| formula | space group | case | functional | n-type Seebeck coefficient S at 10¹⁸ cm⁻³ and 300 K (CRTA) [μV K⁻¹] | conductivity effective mass m_c* at an electron concentration of 10¹⁸ cm⁻³ and 300 K [m_e] | Fermi surface complexity factor at an electron concentration of 10¹⁸ cm⁻³ and 300 K | (S²σ)_max for electron doping (CRTA, τ = 10 fs, T = 300 K) [μW/(cm K²)] | peak thermoelectric power factor (PF) for electrons along the most favorable axis at 300 K with a constant relaxation time of 10 fs [μW/(cm K²)] | thermoelectric power factor (PF) anisotropy ratio, best/worst axis, with electron doping optimized for the best axis (T = 300 K) |
|---|---|---|---|---|---|---|---|---|---|
| Te₈Se | C2 | temperature: 300, bands: hse06, doping: 18 | Boltzmann transport at a constant relaxation time (r2SCAN's bands fitted to HSE06's, without spin-orbit coupling) | -321 | 0.17 | 1.8 | 3.2 | 4.8 | 2.0 |